Computed values

orthorhombic K$_{2}$ZrO$_{2}$S in Cmcm was studied in r²SCAN, where its magnetization M equals 0.0 Bohr magnetons per atom.

orthorhombic Sm$_{2}$O$_{3}$ in Cmc2$_{1}$ was studied in r²SCAN (remark: 4f moments left out), where its magnetization M equals 0.0 Bohr magnetons per atom.

Within r²SCAN, La2RuPd in Amm2 is found to have a magnetization M of 0.0 Bohr magnetons per atom.

Within r²SCAN, monoclinic Na$_{5}$Ba$_{2}$LaO$_{6}$ in Cm is found to have a magnetization M of 0.0 Bohr magnetons per atom.

orthorhombic ZrCuSn in Pnma was studied in r²SCAN, where its magnetization M equals 0.0 Bohr magnetons per atom.

Within r²SCAN, orthorhombic Cs$_{2}$ZrO$_{3}$ in Cmc2$_{1}$ is found to have a magnetization M of 0.0 Bohr magnetons per atom.

Within r2SCAN+rVV10, trigonal Li$_{2}$ThBi$_{2}$ in P$\bar{3}$m1 is found to have a magnetization M of 0.0 Bohr magnetons per atom.

Within r²SCAN, hexagonal Cu$_{2}$As in P$\bar{6}$2m is found to have a magnetization M of 0.0 Bohr magnetons per atom.

rhombohedral Li$_{2}$Cu$_{3}$Ge in R$\bar{3}$m was studied in r²SCAN, where its magnetization M equals 0.0 Bohr magnetons per atom.

orthorhombic LaThAu$_{2}$ in Amm2 was studied in r²SCAN, where its magnetization M equals 0.0 Bohr magnetons per atom.

orthorhombic BOF in Pca2$_{1}$ was studied in r²SCAN, where its magnetization M equals 0.0 Bohr magnetons per atom.

Zr2Ir9Pt4Al5 in P4/mmm was studied in r²SCAN, where its magnetization M equals 0.0 Bohr magnetons per atom.

tetragonal Mg$_{3}$BN$_{3}$ in P4/mmm was studied in r²SCAN, where its magnetization M equals 0.0 Bohr magnetons per atom.

Within r²SCAN, monoclinic Tb$_{2}$Mo$_{4}$Al$_{3}$C$_{3}$ in C2/m (remark: 4f moments left out) is found to have a magnetization M of 0.0 Bohr magnetons per atom.

monoclinic TlGaF$_{4}$ in C2/c was studied in r2SCAN+rVV10, where its magnetization M equals 0.0 Bohr magnetons per atom.

Within r²SCAN, tetragonal ZrAlSn in P4/nmm is found to have a magnetization M of 0.0 Bohr magnetons per atom.

Within GGA-PBE, La2Ir in I4/mcm is found to have a magnetization M of 0.0 Bohr magnetons per atom.

Within r²SCAN, rhombohedral TlCd$_{8}$Rh$_{15}$O$_{32}$ in R$\bar{3}$m is found to have a magnetization M of 0.0 Bohr magnetons per atom.

tetragonal ZrRh$_{2}$Te in P4/nmm was studied in GGA-PBE, where its magnetization M equals 0.0 Bohr magnetons per atom.

Within r²SCAN, Na3BS3 in C2/c is found to have a magnetization M of 0.0 Bohr magnetons per atom.

Within r2SCAN+rVV10, monoclinic TlInBr$_{4}$Cl$_{2}$ in C2/m is found to have a magnetization M of 0.0 Bohr magnetons per atom.

BaPt3 in R-3m was studied in r²SCAN, where its magnetization M equals 0.0 Bohr magnetons per atom.

BaTh₂Au₂Si₄ in No. 187 was studied in GGA-PBE, where its magnetization M equals 0.0 Bohr magnetons per atom.

rhombohedral LaSnI in R$\bar{3}$m was studied in r2SCAN+rVV10, where its magnetization M equals 0.0 Bohr magnetons per atom.

Within r²SCAN, Sr2MnFeO6 in Fm-3m is found to have a magnetization M of 0.7 Bohr magnetons per atom.

Within HSE06+D3, rhombohedral CaLu$_{2}$Se$_{4}$ in R$\bar{3}$m is found to have a magnetization M of 0.0 Bohr magnetons per atom.

hexagonal Tl$_{3}$PO$_{4}$ in P6$_{3}$ was studied in r2SCAN+rVV10, where its magnetization M equals 0.0 Bohr magnetons per atom.

tetragonal BaCo$_{2}$GeSi in I4mm was studied in r²SCAN, where its magnetization M equals 0.0 Bohr magnetons per atom.

Within r²SCAN, rhombohedral Ca$_{2}$Pt$_{3}$O$_{8}$ in R$\bar{3}$m is found to have a magnetization M of 0.0 Bohr magnetons per atom.

ilmenite TiSnO$_{3}$ was studied in r²SCAN, where its magnetization M equals 0.0 Bohr magnetons per atom.

Within r2SCAN+rVV10, tetragonal Rb$_{2}$NaHoCl$_{6}$ in I4/m (remark: 4f moments left out) is found to have a magnetization M of 0.0 Bohr magnetons per atom.

hexagonal KSb$_{4}$O$_{6}$I in P6/mmm was studied in r2SCAN+rVV10, where its magnetization M equals 0.0 Bohr magnetons per atom.